First-principles data

Within hybrid DFT (HSE06), Ba2LaTaO6 (C2/m) (at 2.5 GPa) is found to have a volume per atom of 15.8 Å³/atom.
Y3Mg (Pm-3m) was studied in DFT (LDA), where its volume per atom equals 27.5 Å³/atom.
Within GFN1-xTB (tight binding), Zr2S (P63/mmc) is found to have a volume per atom of 24.8 Å³/atom.
Within PET-OMat-S (machine-learned potential), HfPdGe (P-6m2) is found to have a lowest optical phonon frequency at Γ (imaginary shown as negative) of 88.94 cm^-1.
Mg2Sc2MoWO8 (C2/m) was studied in DFT (r2SCAN) (remark: not the ground state; doubtful: the cells may be in different spin or electronic states, so their differences needn't come from the stated change), where its volume per atom equals 11.6 Å³/atom.
D019 Fe3Sn (P63/mmc) ((0001) biaxial strain, ε = -1.2%) was studied in DFT (r2SCAN), where its a-axis lattice constant equals 5.416 angstrom, its cell parameter along the c axis equals 4.382 angstrom, its calculated density equals 8.539 g/cm3, its average distance from each atom to its closest neighbor equals 2.528 angstrom, its shortest center-to-vertex distance in the Sn coordination polyhedron equals 2.712 angstrom and its longest Sn bond length in the first coordination shell equals 2.775 angstrom. Experiment gives unstrained Fe3Sn (DO19, P63/mmc) a = 5.46, c = 4.36 Å.
Within r2SCAN0, BaMo2O4 (Imma) (remark: doubtful: it relaxed to a cell whose proportions differ from the given one's by over 8%) is found to have a computed smallest direct gap of 3.986 eV and a largest local spin magnetic moment μ_spin of 1.952 μ_B.
Within hybrid DFT (HSE06), MgPd2Ga (P4/mmm) (remark: doubtful: it relaxed to a cell whose proportions differ from the given one's by over 8%; without LO-TO splitting) is found to have a highest optical phonon frequency at Γ of 278 cm^-1.
Within r2SCAN+D3(BJ), GaAlO3 (R3m) (P = 1.5 GPa) (remark: without LO-TO splitting) is found to have a highest optical phonon frequency at Γ of 794 cm^-1.
Within DFT (PBEsol), ScTaN2O (Pmc21) is found to have a transverse wave speed c_T in a polycrystalline solid of 2.221 km/s and a Debye temperature (elastic) of 327.5 K.
Within MACE-MPA-0 (machine-learned potential), Zr3Ga (Pm-3n) (remark: without LO-TO splitting) is found to have a highest optical phonon frequency at Γ of 137 cm^-1.
Within DFT (PBEsol), SrCuH3 (Cmc21) (remark: doubtful) is found to have a mean high-frequency relative permittivity of 6.592 and a n_∞ (orientational average) of 2.567.